First-principles data

intermediate of the gas-phase ligand exchange Ni(CH2CHCH2)Cp + AlI3 → NiCpI + Al(CH2CHCH2)I2, singlet, with both the old and the new bonds by r2SCAN-D4//ωB97X-D3(BJ) (remark: not checked against measurements) => enthalpy minus the summed enthalpies of the isolated reactants, all at 298 K -79.9 kJ mol⁻¹
complex formed between MoO2Br2 and SiF(OSiH3)3 in the gas phase before they react to yield MoO2BrF and SiBr(OSiH3)3, singlet; second reactant: a molecular model of a fluoride; surface modeled: silica by r2SCAN-D4//ωB97X-D3(BJ) (remark: not checked against measurements) => enthalpy minus the summed enthalpies of the isolated reactants, all at 298 K -30.3 kJ mol⁻¹
product-side complex on the gas-phase ligand-exchange pathway from ZrF4 + SiH2Cl2 to ZrClF3 + SiH2ClF, singlet by r2SCAN-D4//ωB97X-D3(BJ) (remark: not checked against measurements) => enthalpy minus the summed enthalpies of the isolated reactants, all at 298 K -55.1 kJ mol⁻¹
reactant complex of the gas-phase protolysis Si(CH3)3(N(CH3)2) + HCOOH → Si(CH3)2(N(CH3)2)(OCHO) + CH4, singlet by ωB97M-V//ωB97X-D3(BJ) (remark: not checked against measurements) => enthalpy minus the summed enthalpies of the isolated reactants, all at 298 K -48.3 kJ mol⁻¹
an intermediate of the gas-phase reaction Ru(C2H5)Cp(CO)2 + B(OH)(OSiH3)2 → Ru(OB(OSiH3)2)Cp(CO)2 + C2H6, singlet, whose only reacting bonds are the old Ru-C and the new H-C; second reactant: a molecular model of boron's hydroxyl; surface modeled: silica by ωB97M-V//ωB97X-D3(BJ) (remark: not checked against measurements) => enthalpy minus the summed enthalpies of the isolated reactants, all at 298 K 136.1 kJ mol⁻¹
encounter complex for gas-phase conversion of Rh(CH2CHCH2)(CO)2 and AlH3 into RhH(CO)2 and AlH2(CH2CHCH2) by ligand exchange, singlet by PBE0-D3(BJ)//ωB97X-D3(BJ) (remark: not checked against measurements) => enthalpy minus the summed enthalpies of the isolated reactants, all at 298 K -68.0 kJ mol⁻¹
product-side complex along the gas-phase abstraction path from NbBr5 + SiH3 to NbBr4 + SiH3Br, doublet by r2SCAN-D4//ωB97X-D3(BJ) (remark: not checked against measurements) => enthalpy minus the summed enthalpies of the isolated reactants, all at 298 K -154.0 kJ mol⁻¹
product adduct of WHCl4 and SiCl(NH2)3 resulting from the gas-phase reaction between WCl5 and SiH(NH2)3, doublet; second reactant: a molecular model of a hydride on nitride; surface modeled: silicon nitride by PW6B95-D3(BJ)//ωB97X-D3(BJ) (remark: not checked against measurements; strong spin-orbit coupling is left out) => enthalpy minus the summed enthalpies of the isolated reactants, all at 298 K -122.6 kJ mol⁻¹
the reactant complex of the gas-phase ligand exchange CuCl + SiH(CH3)3 → CuH + SiCl(CH3)3, singlet by PBE0-D3(BJ)//ωB97X-D3(BJ) (remark: not checked against measurements) => enthalpy minus the summed enthalpies of the isolated reactants, all at 298 K -120.6 kJ mol⁻¹
product-side complex along the gas-phase abstraction path from TiCl4 + SiCl3 to TiCl3 + SiCl4, doublet by ωB97M-V//ωB97X-D3(BJ) (remark: not checked against measurements) => enthalpy minus the summed enthalpies of the isolated reactants, all at 298 K -140.7 kJ mol⁻¹
the reactant complex of the gas-phase protolysis Al(CH3)2Cl + HCl → Al(CH3)Cl2 + CH4, singlet by r2SCAN-D4//ωB97X-D3(BJ) (remark: not checked against measurements) => enthalpy minus the summed enthalpies of the isolated reactants, all at 298 K -28.8 kJ mol⁻¹
product adduct of SiCl2(CH3)(CH2CH2CH3) and SiCl(OSiH3)3 resulting from the gas-phase reaction between SiCl3(CH2CH2CH3) and Si(CH3)(OSiH3)3, singlet; second reactant: a molecular model of a methyl; surface modeled: a low-k organosilicate by ωB97M-V//ωB97X-D3(BJ) (remark: not checked against measurements) => enthalpy minus the summed enthalpies of the isolated reactants, all at 298 K -29.5 kJ mol⁻¹
product complex of the gas-phase ligand exchange Ru(CH3)Cp(CO)2 + BH3 → RuHCp(CO)2 + BH2CH3, singlet by PBE0-D3(BJ)//ωB97X-D3(BJ) (remark: not checked against measurements) => enthalpy minus the summed enthalpies of the isolated reactants, all at 298 K -121.1 kJ mol⁻¹
intermediate of the gas-phase ligand exchange MoF6 + Al(N(CH3)2)3 → Mo(N(CH3)2)F5 + Al(N(CH3)2)2F, singlet, with both the old and the new bonds by ωB97M-V//ωB97X-D3(BJ) (remark: not checked against measurements) => enthalpy minus the summed enthalpies of the isolated reactants, all at 298 K -146.8 kJ mol⁻¹
intermediate in the gas-phase exchange of ligands between NbI5 and BH3 to give NbHI4 and BH2I, singlet, with both the old and the new bonds by PBE0-D3(BJ)//ωB97X-D3(BJ) (remark: not checked against measurements) => enthalpy minus the summed enthalpies of the isolated reactants, all at 298 K -93.7 kJ mol⁻¹
encounter complex for gas-phase conversion of MoO2Br2 and Al(CH3)3 into MoO2(CH3)Br and Al(CH3)2Br by ligand exchange, singlet by r2SCAN-D4//ωB97X-D3(BJ) (remark: not checked against measurements) => enthalpy minus the summed enthalpies of the isolated reactants, all at 298 K -50.7 kJ mol⁻¹